compound  system  theory  remark  activation barrier (from the adsorbed state) [eV]  transition-state energy (relative to the separated reactants) [eV]
clean amorphous HfO$_{2}$  reaction Mo(CO)6 → Mo(CO)5* + CO, 1.19 nm² cell  HSE06-D3(BJ)//r²SCAN+rVV10  r2SCAN+rVV10 missed its lab check on barriers; one patch of a glass that a learned potential made  0.99  -0.23